Cs2KCr3Te6 (C2/m) by GGA-PBEsol -> formation energy per atom -0.48 eV atom⁻¹
NiPtS2 (I4_122) by GGA-PBEsol -> density of electronic states g(E) within roughly 0.4 eV on either side of the Fermi level 0.454 states/eV per atom, mixing energy relative to PtS and NiS in the P42/mmc structure 17.09 meV/atom
CsKNa2SeTe (P4mm) by r²SCAN -> K0 18 GPa
HfZrN2(11-20) surface (P-6m2), 4.7 Å film by r²SCAN -> surface energy per unit area 2.64 J m⁻²
In2Se(001) surface (Cmcm), 6.0 Å film by r²SCAN -> mean nearest-neighbor separation 2.826 angstrom, slab thickness between the outermost nuclei 3.076 angstrom, minimum distance between any two atoms 2.782 angstrom
Na5CuO2Te (P4/mmm), neutral Cu interstitial, 36-atom cell, from the pure elements by PET-OMat-S (machine-learned potential) -> E_form 1.84 eV
K3InBr4(100) surface (I4/mmm), 16.3 Å film by HSE03 -> electron affinity χ 1.80 eV
HfNi5 (F-43m) by PET-OMat-S (machine-learned potential) -> K0 193 GPa
YPt2Zn (P4/mmm), neutral vacancy on the Pt sublattice, 32-atom cell, from the pure elements by r²SCAN -> E_form 1.73 eV
Rb2LaOsO6 (Fm-3m), Ba incorporated on the La sublattice, 1 in 4 by HSE -> energy of substitution 2.48 eV
InGa2Te3 (Cm) by r²SCAN+D3(BJ) -> atomic volume 32.3 Å³/atom
ZrTiI4, two-dimensional (2D) nanosheet by r²SCAN -> electron affinity χ 3.98 eV
CeCoGe3 (I4mm), (100) surface, 6.4 Å film by PBEsol+SOC -> magnetic moment per atom 0.08 μ_B/atom
CdSn3Se4(10-10) surface (R-3m), 6.0 Å film by GGA-PBEsol -> mean nearest-neighbor separation 2.678 angstrom, slab thickness between the outermost nuclei 5.870 angstrom, minimum distance between any two atoms 2.508 angstrom
Sr2Mg5Si3 (P4mm), neutral antisite Si on the Mg sublattice (8-fold site), 30-atom cell by HSE -> density of electronic states g(E) within roughly 0.4 eV on either side of the Fermi level 0.192 states/eV per atom
Mo2SSe2Te (Cm), sheet, 1 layer by HISS (remark: doubtful) -> electron affinity χ 3.45 eV